crystal	symmetry	method	mean density of states in a window of roughly ±0.2 eV centred on EF [states/eV per atom]
BaZn2GaSn	#107	HSE06	0.267